First-principles data

Task: estimate the r²SCAN+U result for MnCrF5 (C2/c).
Answer: bulk-to-shear modulus ratio 2.39, longitudinal sound velocity 6.06 km s⁻¹, transverse speed of sound 3.14 km s⁻¹, mean sound speed 3.52 km s⁻¹, θD 446 K and minimum lattice contribution to the thermal conductivity 1.2 W/(m K)

Q: What does r²SCAN+rVV10 give for Li3Pb2PaSe6 (C2/m)?
A: The hull distance is 11 meV per atom, the atomisation energy per atom is 4.06 eV atom⁻¹, the mass per unit volume is 6.41 g/cm³ and the ΔEf with SOC is -1.185 eV atom⁻¹.

Q: What does r²SCAN+rVV10 give for C24H46Cl2P2Pd (P-1)?
A: The avg. Bader charge (Pd) is 0.33 e, the avg. Bader charge (C) is -0.14 e, the avg. Bader charge (P) is 1.79 e, the avg. Bader charge (H) is 0.01 e and the avg. Bader charge (Cl) is -0.57 e.

Q: What does DFT (r2SCAN) give for Pu2Ti2O5S2 (I4/mmm)?
A: The partial DOS of Pu 6d states at EF per eV and Pu atom is 0.034, the partial DOS of Pu 5f states at EF per eV and Pu atom is 0.23, the partial DOS of Ti 3d states at EF per eV and Ti atom is 0.11, the partial DOS of O 2p states at EF per eV and O atom is 0.002 and the partial DOS of S 3p states at EF per eV and S atom is 0.022.

Task: estimate the r²SCAN+SOC result for Bi6GeSe10 (R-3m).
Answer: VB spin splitting 0.00 meV, coefficient α of the SOC-induced valence-band spin splitting 0.00 eV Å, spin-orbit-induced spin splitting in the conduction band 0.00 meV and CB spin-splitting coefficient α 0.00 eV Å

Task: estimate the r²SCAN+rVV10 result for Mg3InBi (Cmcm).
Answer: formation energy from the elements -0.14 eV atom⁻¹

Q: What does DFT (r2SCAN) give for ZrMn6GaSn5 (P-6m2)?
A: The magnitude of e²qQ/h at the Mn site is 28.8 MHz, the highest zero-field quadrupole resonance frequency of the Mn nuclei is 8.21 MHz, the electric field gradient (EFG) Vzz at gallium nuclei is -7.10 ×10²¹ V/m², the asymmetry parameter of the electric field gradient at Ga is 0.50, the magnitude of e²qQ/h at the Ga site is 29.4 MHz and the highest zero-field quadrupole resonance frequency of the Ga nuclei is 15.3 MHz.

Task: estimate the r²SCAN+rVV10 result for Eu(OH)Br·2H2O (P4/nmm).
Answer: volume per atom 10.7 Å^3/atom